DFT results

We ran r²SCAN on Er<sub>4</sub>NiGa<sub>12</sub> (Im-3m) and found that its colour CIELAB (L*) is 85, its colour CIELAB (a*) is -1, its colour CIELAB (b*) is 0.00 and its colour CIELAB (C*) is 2. We ran r²SCAN on ScRuPdAl (Pmmm) and found that its colour CIELAB (L*) is 77, its colour CIELAB (a*) is -1, its colour CIELAB (b*) is 6 and its colour CIELAB (C*) is 6. We ran r²SCAN on ScPd<sub>2</sub>Si<sub>2</sub> (I4/mmm) and found that its colour CIELAB (L*) is 78, its colour CIELAB (a*) is -2, its colour CIELAB (b*) is 12 and its colour CIELAB (C*) is 13. When Mg<sub>3</sub>Au<sub>4</sub> (R-3) is calculated with r²SCAN, the colour CIELAB (L*) is 93, the colour CIELAB (a*) is -1, the colour CIELAB (b*) is 1 and the colour CIELAB (C*) is 1.